tetragonal Pb₄SnS₃Te₂ in I4mm | SevenNet-l3i5 (machine-learned potential) | min. optical phonon freq. at Γ (imag. as negative) -113.5 cm^-1
monoclinic HfO₂ in C2/m | r2SCAN meta-GGA (remark: doubtful: it includes the strain energy of another functional's geometry) | formation enthalpy -3.84 eV per atom; vs measured: HfO2 (monoclinic, P21/c): formation enthalpy -1140 kJ/mol (298 K)
rhombohedral EuZnS₂ in R-3m | DFT (PBE) | magnetic moment 1.75 Bohr magnetons per atom
rhombohedral GaVC₂ in R3m | PET-OMat-S (machine-learned potential) | volume per atom 12.3 Å3/atom